Simulation summary

r²SCAN run on Ti6Mn5Ir [#71] finished: formation energy = -0.31 eV/atom
r2SCAN+rVV10 run on LiCa2AcSe4 [#10] finished: formation energy = -2.11 eV/atom
r2SCAN+rVV10 run on ordered Sn0.25Ge0.75Cl2 [#1] finished: formation energy = -0.95 eV/atom
r²SCAN run on Zr6ZnC4 [Cmcm] finished: formation energy = -0.84 eV/atom